Calculated properties

When cyclo[CH(SiI2)CHCHCHCH]* → (Cp)* + SiI2* over ZrSi2(021) with Si termination, indexed with c < a < b is calculated with harmonic transition-state theory on r2SCAN+rVV10//rev-vdW-DF2 (remark: the same calculation in rev-vdW-DF2 missed its lab check on barriers; the barrier may be far too high, as the top wasn't joined to the reactant; no saddle, as the path falls straight to the products), the decadic logarithm of the forward rate coefficient in s⁻¹ at 200 °C is 9.9, the decadic logarithm of the forward rate coefficient in s⁻¹ at 300 °C is 10.6, the decadic logarithm of the forward rate coefficient in s⁻¹ at 400 °C is 11.1 and the log10(k_rev/s⁻¹) at 300 °C, per site at unit coverages is 4.9.
When the gas-phase oxidative addition MoHCp(CO)2 + H2O → MoH2Cp(OH)(CO)2 is calculated with transition-state theory with Eckart tunneling on r2SCAN-D4//ωB97X-D3(BJ) (remark: the same calculation in ωB97M-V missed its lab check on rates; may be far slower at low pressure), the log10 of the bimolecular rate constant in cm³/(molecule·s) at 100 °C (high-pressure limit) is -15.3, the log10 of the bimolecular rate constant in cm³/(molecule·s) at 200 °C (high-pressure limit) is -14.9, the log10 of the bimolecular rate constant in cm³/(molecule·s) at 300 °C (high-pressure limit) is -14.7 and the log10 of the bimolecular rate constant in cm³/(molecule·s) at 400 °C (high-pressure limit) is -14.4.
We ran ωB97X-D3(BJ) on the gas-phase abstraction Pt(CH3)3Cp + O → Pt(CH2)(CH3)2Cp + OH and found that its Δ_rS(298 K, 1 bar) is 29.8 J/(mol K) and its zero-point energy correction to the reaction enthalpy is -14.8 kJ/mol.
When an O atom (neighbours Zn at 2.02 Å (which has 4 O), In at 2.12 Å (5 O), In at 2.16 Å (5 O), Zn at 2.26 Å (4 O); 1.61 Å from the defect) at an O vacancy (charge +2; the missing O was bonded to 2 In and 2 Zn; nearest metals Zn at 2.1 Å, Zn at 2.2 Å, In at 2.3 Å, In at 2.8 Å and In at 3.3 Å) in amorphous ternary oxide containing indium and zinc in a mole ratio of 1 to 1 is calculated with LAK on r2SCAN geometries (remark: such values missed their lab check; a learned potential made the glass; the sign means little, as η is near 1), the ¹⁷O C_Q is -2.85 MHz and the η (EFG) is 0.79.
We ran r2SCAN+rVV10 on the MoGe2N4/MoGe2N4 bilayer at 0° twist in AbBcBbA BcCaCcB registry (atomic planes listed from the bottom, A/B/C for anions and a/b/c for cations) (remark: not checked against measurements) and found that its E_VBM(Γ) − E_vac (top side) is -5.427 eV, its VBM weight on layer 1 from the bottom is 76 %, its VBM weight on layer 2 from the bottom is 24 %, its energy of the conduction band bottom at K with the top-side vacuum level set to zero is -4.497 eV, its share of the CBM partial charge density in layer 1 from the bottom is 0.00 % and its share of the CBM partial charge density in layer 2 from the bottom is 100 %.
We ran HSE06 hybrid DFT on Pt on Si's site in zinc-blende SiGe (F-43m) (an ordered alloy, charge +1, spin 1/2, about C3v symmetry, nucleus: Ge with 3 Si at 2.39 to 2.42 Å and 1 Pt at 2.43 Å, 2.43 Å from the atom with the most spin, mean of 3 alike) (remark: sensitive to the k-mesh) and found that its Voronoi atomic spin population ρ is 0.040 electrons, its s-projected spin magnetization within the atom's PAW sphere is 0.001 electrons, its atomic p spin population ρ_p (PAW sphere) is 0.013 electrons and its integrated d spin density inside the atomic PAW sphere is 0.005 electrons.
We ran HSE06 on r2SCAN geometries on a Ga atom (neighbours O at 1.79, 1.83, 1.86 and 2.02 Å; nearest metal Ga at 2.82 Å; 2.17 Å from the defect) at an O vacancy (charge +1; the missing O was bonded to 3 Ga; nearest metals Ga at 1.9 Å, Ga at 2.2 Å, Ga at 3.1 Å, Ga at 3.1 Å and Ga at 3.2 Å) in glassy Ga2O3 (remark: a learned potential made the glass; this form is never the stable one in HSE06) and found that its s-projected atomic spin population (PAW sphere) is 0.004 electrons, its p-electron spin moment of the atom within its PAW sphere is 0.007 electrons and its on-site d spin population (PAW sphere) is 0.002 electrons.
When gaseous SnCl(NMe2) (name: chloro(dimethylamido)tin) is calculated with binary-encounter-Bethe (BEB) theory on Hartree-Fock orbitals with an ωB97M-V threshold (remark: this method missed its lab check), the maximum total EI cross section is 15.1 Å².
When the reactant complex (RC) of the protolysis Al(CH3O)F2(g) + CH3OH(g) → Al(CH3O)2F(g) + HF(g) (spin multiplicity 1) is calculated with ωB97X-D3(BJ), the relative entropy at 298 K and 1 bar (vs. separated reactants) is -155.2 J/(mol K) and the net charge of the first reactant fragment from Hirshfeld population analysis is -0.33 e.
When pyridine adsorbed on bare InAs(110) (coverage 0.64 per nm², intact) is calculated with rev-vdW-DF2//r2SCAN+rVV10 (remark: the same calculation in r2SCAN+rVV10 missed its lab check), the adsorption energy E_ads (negative = exothermic) is -1.05 eV.
We ran harmonic transition-state theory on r2SCAN+rVV10//rev-vdW-DF2 on the elementary step HCOOH* → HCOO* + H* on O-covered Ru(10-15) with 8.9 preadsorbed O atoms per nm² (1.35 nm² of surface per periodic cell) (remark: the same calculation in rev-vdW-DF2 missed its lab check on clean surfaces' barriers; the layer rearranges into a higher form than its reference, and a lower one may exist; the search may have missed a lower arrangement of the layer) and found that its decadic logarithm of the forward rate coefficient in s⁻¹ at 200 °C is 4.5, its decadic logarithm of the forward rate coefficient in s⁻¹ at 300 °C is 6.1, its decadic logarithm of the forward rate coefficient in s⁻¹ at 400 °C is 7.2 and its log10(k_rev/s⁻¹) at 300 °C, per site at unit coverages is 3.1.
When C substituting for La (C_La) in hexagonal La2O3 (overall spin moment 1 μB when the defect charge is -2, 2 μB when it is -3, metastable arrangement when it is -3) is calculated with HSE06 hybrid DFT (remark: it has rearranged away from the named sites; one charge is never the lowest (negative U); the same atoms are lower as another defect), the offset ΔQ of the potential energy curve minima for charge states -2 and -3 is 3.35 amu^½ Å and the largest shift in atomic position between the relaxed -2 and -3 charge states is 0.27 Å.
We ran HSE06 hybrid DFT on the Ag interstitial (Ag_i) in Zn3MgSe4 (P-43m) (chemically ordered alloy) and found that its r_min(Ag–Se), charge state q = +1 is 2.61 Å.
When Ga on Al's site next to Hf on Al's site in wurtzite AlN (P63mc) (charge +1, atom: Hf with 5 N at 2.02 to 2.91 Å, part of the defect) is calculated with HSE06 ΔSCF on r2SCAN geometries (remark: such values missed their lab check, which had only other elements; the frozen core may make Hf's shifts 10 to 20% too large), the Hf 4f BE shift referenced to the hafnium-on-aluminum defect with charge +1 is -0.07 eV.
We ran r2SCAN meta-GGA on VN (Fm-3m) (in shear on (001) along [110], other stresses relaxed) (remark: in r2SCAN the structure is unstable, or nearly so, even before it's strained; run without spin, though a magnetic state lies lower at the highest stress) and found that its change in volume when sheared to 1.4% strain is 0.0 %, its change in volume when sheared to 3.5% strain is 0.0 %, its change in volume when sheared to 7% strain is 0.0 %, its change in volume when sheared to 10.5% strain is 0.0 %, its change in volume when sheared to 14% strain is 0.0 % and its change in volume when sheared to 17.5% strain is 0.0 %.
We ran PBEsol ΔSCF on r2SCAN+rVV10 geometries on a Cl atom (bonded to Cl, and to Ga of the surface) of intact adsorbed Cl2 on clean GaAs(110) (adsorbed at a surface density of 0.74 × 10¹⁴ per cm²) (remark: its lab check passed, but had no case like this; at best metastable, as a reacted form is lower; less sure, as electrons probably drifted into a level that the hole pulls down) and found that its Cl 2p3/2 core ionization energy (relative to the vacuum level of the surface with no adsorbate, calibrated using one experimental peak) is 203.83 eV.
When inward diffusion of H at the stepped Rh(211) surface (the most weakly bound atom of an adsorbed layer of 15.5 H atoms/nm² (11 per cell), with the others left on the surface, from its most stable site up to 2.15 Å deep to that 2.15 to 4.3 Å deep) is calculated with rev-vdW-DF2 (remark: not checked against measurements), the overall activation barrier E_a (not ZPE-corrected) is 0.44 eV, the zero-point energy (ZPE) contribution to the activation barrier is 0.07 eV and the pre-exponential factor k_0 of the rate coefficient at 300 °C is 6.5e+12 s⁻¹.
We ran PBEsol on rescaled r2SCAN geometries on cleavage on the (0001) plane of PtCoO2 (R-3m) (delafossite structure, cut between atomic planes 2.00 Å apart, with O outermost on one side and Pt on the other) (remark: not checked against measurements) and found that its relaxed cleavage energy (sum over both faces, 1×1 cell) is 4.14 J/m2, its rigid decohesion energy (sum over both surfaces, no relaxation) is 4.32 J/m2 and its maximum traction under rigid separation (estimated at the r2SCAN peak-traction opening) is 42.2 GPa.
When a single Ag atom adsorbed on Mg(0001) is calculated with transition-state theory on RPBE with r2SCAN+rVV10's prefactor (remark: the same calculation in r2SCAN+rVV10 missed its lab check on barriers; only a scale, as the barrier is under 3 kT), the per-path rate constant for hopping in the lowest-barrier direction at 25 °C is 3.4e+11 s⁻¹, the per-path rate constant for hopping in the lowest-barrier direction at 100 °C is 4.5e+11 s⁻¹, the per-path rate constant for hopping in the lowest-barrier direction at 250 °C is 6.1e+11 s⁻¹ and the per-path rate constant for hopping in the lowest-barrier direction at 400 °C is 7.3e+11 s⁻¹.
We ran HSE06 hybrid DFT on a vacancy of O in theta-Al2O3 (C2/m) (on the O site with 3 Al neighbours at a mean 1.79 Å, net spin 0 μB at charge 0 and 1 μB at charge -1) (remark: such values missed their lab check) and found that its lattice relaxation energy in charge state 0, starting from the relaxed structure of charge state -1 is 1.25 eV, its Huang-Rhys parameter for charge state 0, from the relaxed geometry of charge state -1 is 19, its effective phonon energy ħΩ in charge state 0, along the 0/-1 configuration coordinate is 58 meV, its effective phonon energy ħΩ in charge state -1, along the 0/-1 configuration coordinate is 58 meV and its FWHM at 0 K of the luminescence from hole capture by a centre of charge -1 is 0.70 eV.
When a free-standing (-111) slab of monoclinic (P21/c) HfO2 with 6 cation layers (clean surfaces, 1 Ca substituting for Hf and 1 O vacancy per 44 Å² cell, dopants in the subsurface (second) cation layer) is calculated with r2SCAN+rVV10 (remark: not checked against measurements; includes a move of the O vacancy to the surface), the incorporation energy per Ca dopant from rocksalt CaO, with monoclinic HfO2 as by-product is 0.681 eV per Ca and the dopant-induced shift in the vacuum-level step ΔE_vac (dopant side minus far side) is -0.74 eV.
We ran PBEsol ΔSCF on r2SCAN+rVV10 geometries on an S atom (in C4H9S; bonded to C, and to 2 Si of the surface) of reacted BuSH (split into C4H9S (on Si) and H (on Si)) on bare NiSi (010) substrate (Pnma axes, b < a, c) (adsorbed at a surface density of 0.89 × 10¹⁴ per cm²) (remark: not checked against measurements; the thin slab distorts; the surface is metastable, as it has a lower form; other products may be lower) and found that its core-level S 2p3/2 binding-energy shift (relative to S bonded to H and C in gaseous BuSH, after adding the adsorbate-free surface's work function) is -1.56 eV.
We ran PW6B95-D3(BJ)//ωB97X-D3(BJ) on the gas-phase reaction Al(CH3CH(CH3)O)(CH3)2 + Si(OH)3(Si(OH)3) → Al(CH3CH(CH3)O)(Si(OH)3)(CH3) + Si(OH)3(CH3) (second reactant: a molecular model of an oxygen vacancy, which is an Si-Si bond; surface modeled: silica) (remark: not checked against measurements; another of the model's groups binds in the highest saddle, which may lie too low; a lower saddle may exist) and found that its TS enthalpy at 298 K relative to separated reactants (singlet pathway, step 1 of 2) is -9.0 kJ/mol.
We ran DD-r2SCAN on Tc on Si's site in diamond cubic Si (Fd-3m) (net spin 1 μB at charge 0 and 0 μB at charge -1) (remark: such values missed their lab check) and found that its vertical emission energy for radiative electron capture at charge state 0 is 0.64 eV, its vertical electron photoionization energy of the defect in charge state -1 is 0.77 eV, its E_em for hole capture at q = -1 (vertical, if radiative) is 0.37 eV and its vertical absorption energy for exciting a valence band electron to the defect at charge 0 is 0.50 eV.
When Na substituting for In (Na_In) in GaInZnO4 (R3m) (ordered host, defect in charge state 0) is calculated with HSE06 hybrid DFT, the on-site force constant of Na along the softest direction is 3.0 eV/Å², the middle eigenvalue of the on-site force-constant matrix of Na is 7.9 eV/Å² and the on-site IFC of Na (stiffest axis) is 8.6 eV/Å².
We ran transition-state theory on r2SCAN+rVV10 on the reaction Si-O + H2 → Si-H + H-O of one molecule with one Si-O bond in glassy SiO_x at x = 1.75 (Si40O70 structural model) (scission of a representative 1.62 Å bond, with 4 O around the attacked silicon and 2 Si subtending 125° at the leaving oxygen) (remark: not checked against measurements; the glass is a bond-switching model; no tunnelling or back reaction) and found that its log10 of the attempt frequency in s⁻¹ at 900 °C, including the zero-point energy factor is 12.3.
We ran r2SCAN meta-GGA on an added N atom (bonded to 3 Ti at 2.13 to 2.17 Å and 2 Zr at 2.17 to 2.27 Å; 1.4 Å outside the electrode's outer plane that the polarization points towards) at interstitial N (1.4 Å outside the electrode's outer plane that the polarization points towards) in a stack of orthorhombic-phase Hf0.5Zr0.5O2 with TiN(111) top and bottom electrodes (remark: one small model of the interface; the stack's own moments are left out) and found that its Bader atomic charge Q_B(N) in the electronic ground state is -1.83 e.
We ran binary-encounter-Bethe (BEB) theory on G0W0 levels//ωB97X-D3(BJ) on gaseous tBuNHNH2 (name: tert-butylhydrazine) (remark: not checked against measurements) and found that its energy of the electron-impact ionisation cross-section maximum is 74 eV.
We ran r2SCAN+rVV10 on the removal of one surface atom as Nb(g) on initially clean Nb(110) after adsorption of 3.3 H atoms per nm² (simulation cell with a 0.92 nm² cross-section parallel to the surface) (remark: not checked against measurements; an upper bound) and found that its ΔE_rem (minimum over sites found, any ligands supplied by the surface) is 8.13 eV.
We ran transition-state theory on PBEsol with r2SCAN+rVV10's prefactor on a lone Mg adatom at a step of Ag(100) whose edge runs along a close-packed row (remark: the same calculation in r2SCAN+rVV10 missed its lab check on barriers) and found that its interlayer mass-transport rate per path, hopping mechanism, downward, at 25 °C is 850 s⁻¹, its interlayer mass-transport rate per path, hopping mechanism, downward, at 100 °C is 82000 s⁻¹, its interlayer mass-transport rate per path, hopping mechanism, downward, at 250 °C is 1.5e+07 s⁻¹ and its interlayer mass-transport rate per path, hopping mechanism, downward, at 400 °C is 2.7e+08 s⁻¹.
When dissociation of adsorbed SiH2Cl2 into SiHCl2* and H* on Si-terminated WSi2(112) (tetragonal phase) bearing 4.0 N(CH3)2 per nm² (1.24 nm² of surface per periodic cell) is calculated with RPBE//rev-vdW-DF2 (remark: not checked against measurements), the energy change of the surface reaction, each species adsorbed on its own is 0.28 eV.
We ran DD-PBE0 on r2SCAN geometries on an interstitial Ir atom in organosilicate glass (SiCOH) with CH3:Si = 1:1 (charge state 0, ground-state site in each structural model, averaged over models) (remark: not checked against measurements; the glass is a bond-switching model) and found that its solution energy referenced to the isolated Ir atom is -1.99 eV.